First-principles data

[DFT-LDA] HfTiSe2Te2 (P3m1), Bi substituting for Te (site 2 of 4), 1 in 12 (remark: doubtful: it includes the strain energy of another functional's geometry): substitution energy = 1.15 eV
[AM05] rocksalt scandium monoselenide, scandium-site palladium, 1 in 16 (remark: doubtful: it includes the strain energy of another functional's geometry): substitution energy = 1.42 eV
[DFT (PBEsol)] intermetallic HfZr2Pd (P4/mmm), palladium-site nickel, 1 in 8: substitution energy = 0.76 eV
[r²SCAN+SOC] intermetallic YRuAl11 (C2/m), yttrium-site strontium, 1 in 4 (remark: doubtful: it includes the strain energy of another functional's geometry): substitution energy = 0.70 eV
[MACE-MPA-0+D3(BJ) (machine-learned potential)] BiCu2YO2Se2 (P4mm), selenium-site sulfur (site 1 of 2), 1 in 8: substitution energy = -0.23 eV
[r²SCAN-L] intermetallic TiNbWAl5 (P4/mmm), aluminum-site germanium (next to 6 Al, 2 Nb, 2 Ti and 2 W), 1 in 20 (remark: doubtful: it includes the strain energy of another functional's geometry): substitution energy = 0.79 eV
[DFT (r2SCAN)] InGa2AlP4 (indium gallium aluminum phosphide) (P-42m), gallium-site germanium, 1 in 8: substitution energy = 1.94 eV
[OFR2] Li6S2Se (C2/m), O substituting for S, 1 in 8 (remark: doubtful: it includes the strain energy of another functional's geometry): substitution energy = -0.07 eV
[MACE-MPA-0 (machine-learned potential)] CaPtIn5 (P4/mmm), Ge substituting for In (11-fold site), 1 in 20: substitution energy = 0.33 eV
[DFT-LDA] stannite ZnCu2GeTe4, zinc-site zirconium, 1 in 4 (remark: doubtful: it includes the strain energy of another functional's geometry): substitution energy = 0.21 eV
[r²SCAN+rVV10] pyrite-type lead dioxide (Pa-3), lead-site rhodium, 1 in 8: substitution energy = 1.01 eV
[hybrid DFT (HSE06)] MgZn2O3 (Amm2), Al substituting for Zn (site 3 of 4), 1 in 8 (remark: doubtful: it includes the strain energy of another functional's geometry): substitution energy = -1.92 eV
[DFT (PBEsol)] Zr2O (zirconium oxide) (P-3m1), oxygen-site carbon, 1 in 9: substitution energy = 3.40 eV
[DFT (PBEsol)] Hf4ZnInN2 (hafnium zinc indium nitride) (P-6m2), zinc-site nickel, 1 in 4: substitution energy = 0.35 eV
[vdW-DF3-opt1] SnHgCu2SSe3 (Cm), selenium-site bismuth (site 1 of 2), 1 in 12 (remark: doubtful: it includes the strain energy of another functional's geometry): substitution energy = 1.15 eV
[MACE-MPA-0 (machine-learned potential)] intermetallic BaAg2Bi2 (P-1), silver-site zinc (6-fold site), 1 in 12: substitution energy = 0.04 eV